First-principles data

FePt9Zn2 in P4/mmm by r2SCAN => Fe 3d electron count per atom (filled states) 6.4, occupied Fe 3d band center relative to the Fermi level -4.12 eV, Pt 5d electron count per atom (filled states) 9.0, occupied Pt 5d band center relative to the Fermi level -3.48 eV, Zn 3d electron count per atom (filled states) 10, occupied Zn 3d band center relative to the Fermi level -7.15 eV
Sr3Ca4Au4 in Immm, orthorhombic by r2SCAN => Au 5d electron count per atom (filled states) 9.9, occupied Au 5d band center relative to the Fermi level -4.76 eV
Rb6NpO6 in R-3, rhombohedral by r²SCAN+U => Rb 4p electron count per atom (filled states) 5.9, barycentre of the filled part of the Rb 4p band referenced to the valence band edge E_v -10.48 eV, Np 6d electron count per atom (filled states) 1.8, barycentre of the filled part of the Np 6d band referenced to the valence band edge E_v -2.24 eV, Np 5f electron count per atom (filled states) 3.5, barycentre of the filled part of the Np 5f band referenced to the valence band edge E_v -0.91 eV
LaAtBr2 in P2_1/m, monoclinic by r²SCAN+rVV10 => La 5d electron count per atom (filled states) 1.7, La 4f electron count per atom (filled states) 0.2, barycentre of the filled part of the La 4f band referenced to the valence band edge E_v -1.66 eV, At 6p electron count per atom (filled states) 5.2, barycentre of the filled part of the At 6p band referenced to the valence band edge E_v -1.22 eV, Br 4p electron count per atom (filled states) 5.4
La3Ga8 in Immm, orthorhombic by r2SCAN => La 5d electron count per atom (filled states) 2.1, occupied La 5d band center relative to the Fermi level -2.08 eV, La 4f electron count per atom (filled states) 0.1, occupied La 4f band center relative to the Fermi level -1.61 eV, Ga 4s electron count per atom (filled states) 1.0, occupied Ga 4s band center relative to the Fermi level -6.83 eV
Cs2TcBrCl5 in I4mm, tetragonal by r²SCAN+rVV10 => Cs 5p electron count per atom (filled states) 6.0, barycentre of the filled part of the Cs 5p band referenced to the valence band edge E_v -6.24 eV, Tc 4d electron count per atom (filled states) 5.1, barycentre of the filled part of the Tc 4d band referenced to the valence band edge E_v -2.65 eV, Br 4p electron count per atom (filled states) 5.4, barycentre of the filled part of the Br 4p band referenced to the valence band edge E_v -1.32 eV
Mo2Mn5SiB2 in P4/mbm, tetragonal by r2SCAN => Mo 4d electron count per atom (filled states) 5.3, occupied Mo 4d band center relative to the Fermi level -2.81 eV, Mn 3d electron count per atom (filled states) 5.8, occupied Mn 3d band center relative to the Fermi level -2.68 eV, Si 3p electron count per atom (filled states) 3.1, occupied Si 3p band center relative to the Fermi level -4.32 eV
hexagonal FeNiGe by r2SCAN => Ge 4p electron count per atom (filled states) 3.3, occupied Ge 4p band center relative to the Fermi level -4.60 eV
GaSiTe in R-3m, rhombohedral by r²SCAN+rVV10 => Ga 4s electron count per atom (filled states) 1.1, barycentre of the filled part of the Ga 4s band referenced to the valence band edge E_v -7.28 eV, Ga 4p electron count per atom (filled states) 1.9, Si 3p electron count per atom (filled states) 2.8, barycentre of the filled part of the Si 3p band referenced to the valence band edge E_v -3.79 eV, Te 5s electron count per atom (filled states) 1.7
K3NdSi2O7 in P63/mcm by r2SCAN => K 3p electron count per atom (filled states) 6.0, barycentre of the filled part of the K 3p band referenced to the valence band edge E_v -12.20 eV, Nd 5d electron count per atom (filled states) 1.3, barycentre of the filled part of the Nd 5d band referenced to the valence band edge E_v -2.60 eV, Si 3p electron count per atom (filled states) 0.9, barycentre of the filled part of the Si 3p band referenced to the valence band edge E_v -3.56 eV
Y2Pt8P in Amm2, orthorhombic by r2SCAN => Y 4d electron count per atom (filled states) 1.9, occupied Y 4d band center relative to the Fermi level -3.33 eV, Pt 5d electron count per atom (filled states) 8.9, occupied Pt 5d band center relative to the Fermi level -3.67 eV, P 3p electron count per atom (filled states) 3.5, occupied P 3p band center relative to the Fermi level -5.94 eV
Nb5Mo4Cr in P4/mmm, tetragonal by r2SCAN => Nb 4d electron count per atom (filled states) 4.2, occupied Nb 4d band center relative to the Fermi level -2.11 eV, Mo 4d electron count per atom (filled states) 5.3, occupied Mo 4d band center relative to the Fermi level -2.02 eV, Cr 3d electron count per atom (filled states) 5.1, occupied Cr 3d band center relative to the Fermi level -1.52 eV
CaYBiSe4 in P2/m, monoclinic by r²SCAN+rVV10 => Y 4d electron count per atom (filled states) 1.7, Bi 6s electron count per atom (filled states) 2.0, barycentre of the filled part of the Bi 6s band referenced to the valence band edge E_v -9.93 eV, Bi 6p electron count per atom (filled states) 2.3, Se 4p electron count per atom (filled states) 4.8, barycentre of the filled part of the Se 4p band referenced to the valence band edge E_v -2.27 eV
Bi2SnSe4 in Cmcm, orthorhombic by r²SCAN+rVV10 => Bi 6s electron count per atom (filled states) 2.0, barycentre of the filled part of the Bi 6s band referenced to the valence band edge E_v -10.36 eV, Bi 6p electron count per atom (filled states) 2.3, Sn 5s electron count per atom (filled states) 1.9, barycentre of the filled part of the Sn 5s band referenced to the valence band edge E_v -5.59 eV, Sn 5p electron count per atom (filled states) 1.7
Ca3Ni4Ge2 in C2/m, monoclinic by r2SCAN => Ni 3d electron count per atom (filled states) 9.0, occupied Ni 3d band center relative to the Fermi level -1.80 eV, Ge 4s electron count per atom (filled states) 1.6, occupied Ge 4s band center relative to the Fermi level -9.22 eV, Ge 4p electron count per atom (filled states) 3.7, occupied Ge 4p band center relative to the Fermi level -3.30 eV
Cs3Y2BiTe6 in C2/m, monoclinic by r²SCAN+rVV10 => Te 5s electron count per atom (filled states) 1.8, barycentre of the filled part of the Te 5s band referenced to the valence band edge E_v -9.88 eV, Te 5p electron count per atom (filled states) 4.8, barycentre of the filled part of the Te 5p band referenced to the valence band edge E_v -1.33 eV